Computed values

low-density a-InGaZnO<sub>4</sub> model with ρ = 5.24 g·cm⁻³, Zn atom (bonded to 4 O; 3.58 Å from the defect) at an O vacancy holding one H (charge +1; as H on metal; the missing O was bonded to 1 Ga and 2 Zn; nearest metals Ga at 1.9 Å, Zn at 2.1 Å, Zn at 2.2 Å, Zn at 3.0 Å and Ga at 3.0 Å); LAK on r2SCAN geometries (remark: such values missed their lab check; a learned potential made the glass; includes a lasting rearrangement of the glass); nuclear quadrupole coupling constant C_Q of ⁶⁷Zn: -15.1 MHz
amorphous In-Zn oxide (In:Zn = 1:2), Zn atom (bonded to 4 O; 2.57 Å from the defect) at an O vacancy holding two H (charge +2; as one H on metal and a hydroxyl; the missing O was bonded to 2 In and 2 Zn; nearest metals Zn at 2.0 Å, In at 2.1 Å, In at 2.6 Å, Zn at 3.0 Å and Zn at 3.0 Å); HSE06 on r2SCAN geometries (remark: such values missed their lab check; a learned potential made the glass); nuclear quadrupole coupling constant C_Q of ⁶⁷Zn: 14.2 MHz
a-InZnO (In:Zn = 1:5), Zn atom (bonded to 4 O; 3.07 Å from the defect) at an O vacancy holding one H (charge +1; as H on metal; the missing O was bonded to 1 In and 3 Zn; nearest metals Zn at 1.9 Å, Zn at 2.0 Å, In at 2.4 Å, Zn at 2.8 Å and Zn at 3.1 Å); r2SCAN (remark: such values missed their lab check; a learned potential made the glass); nuclear quadrupole coupling constant C_Q of ⁶⁷Zn: 19.3 MHz; quadrupolar asymmetry parameter η<sub>Q</sub>: 0.42
amorphous InGaZnO_x (In/Ga/Zn molar ratio 1/1/4), Zn atom (with a share of the trapped electrons; neighbours O at 1.92 and 1.97 Å; nearest metal Zn at 2.39 Å; 1.49 Å from the defect) at an O vacancy (charge 0; the missing O was bonded to 4 Zn; nearest metals Zn at 1.5 Å, Zn at 1.8 Å, Zn at 1.9 Å, Zn at 2.8 Å and Zn at 3.3 Å); HSE06 on r2SCAN geometries (remark: such values missed their lab check; a learned potential made the glass); nuclear quadrupole coupling constant C_Q of ⁶⁷Zn: 38.2 MHz; quadrupolar asymmetry parameter η<sub>Q</sub>: 0.66
amorphous In-Zn oxide (In:Zn = 1:3), Zn atom (bonded to 4 O; 3.63 Å from the defect) at an O vacancy (charge +2; the missing O was bonded to 2 In and 2 Zn; nearest metals In at 1.6 Å, Zn at 2.8 Å, In at 2.8 Å, Zn at 3.2 Å and Zn at 3.2 Å); LAK on r2SCAN geometries (remark: such values missed their lab check; a learned potential made the glass; includes a lasting rearrangement of the glass); nuclear quadrupole coupling constant C_Q of ⁶⁷Zn: 37.8 MHz
amorphous In-Ga-Zn oxide (In:Ga:Zn = 1:3:6), Zn atom (bonded to 5 O; 3.65 Å from the defect) at interstitial H (charge -1; as a hydroxyl; nearest metals Ga at 2.3 Å, Zn at 2.4 Å, Zn at 2.7 Å, Zn at 2.8 Å and In at 3.0 Å); LAK on r2SCAN geometries (remark: such values missed their lab check; a learned potential made the glass; metals trap two of the electrons, and in HSE06 such forms are almost never as stable as charge +1); nuclear quadrupole coupling constant C_Q of ⁶⁷Zn: 19.8 MHz
amorphous In-Ga-Zn oxide (In:Ga:Zn = 1:1:2), Zn atom (bonded to 3 O at 1.82 to 2.04 Å), defect-free, quenched sample 4; LAK on r2SCAN geometries (remark: such values missed their lab check; a learned potential made the glass); nuclear quadrupole coupling constant C_Q of ⁶⁷Zn: 48.2 MHz
amorphous In-Ga-Zn oxide (In:Ga:Zn = 2:1:1), Zn atom (bonded to 4 O; 2.40 Å from the defect) at interstitial H (charge +1; as a hydroxyl; nearest metals Zn at 2.4 Å, Ga at 2.5 Å, In at 2.6 Å, In at 2.7 Å and In at 2.7 Å); LAK on r2SCAN geometries (remark: such values missed their lab check; a learned potential made the glass); nuclear quadrupole coupling constant C_Q of ⁶⁷Zn: -20.1 MHz